DFT results

Crystal & Symmetry & Case & Functional & EA [eV] \\
\hline
orthorhombic CsPbBr$_{3}$(010) surface & Pnma, #62 & 6.8 Å thin film & HSE06 & 2.07 \\